Calculated properties

Q: What does PBEsol give for Al$_{4}$NPAs$_{2}$ (space group P-42m) ((001) plane strained biaxially by +2%)?
A: The theoretical bandgap energy is 0.0 eV.

Task: estimate the HSE06 result for intermetallic Ir$_{2}$PdLi$_{3}$ (space group Cmmm).
Answer: theoretical bandgap energy 0.0 eV

Q: What does HSE03 give for intermetallic ScReNi$_{4}$ (space group F-43m)?
A: The theoretical bandgap energy is 0.0 eV.

Q: What does DD-PBE0 give for Cu$_{3}$TaSSe$_{3}$ (space group R3m)?
A: The theoretical bandgap energy is 2.6 eV.

Q: What does PBEsol give for intermetallic Ir$_{2}$ZnGa (space group P4/mmm)?
A: The theoretical bandgap energy is 0.0 eV.

Q: What does HSE06 give for niobium cobalt palladium silicide (NbCoPdSi$_{2}$) (space group I-4m2)?
A: The theoretical bandgap energy is 0.0 eV.

Task: estimate the HSEsol result for Ta6CN5 (space group Amm2).
Answer: theoretical bandgap energy 0.0 eV

Q: What does r2SCAN give for intermetallic ScCu$_{3}$ (space group P6$_{3}$/mmc)?
A: The theoretical bandgap energy is 0.0 eV.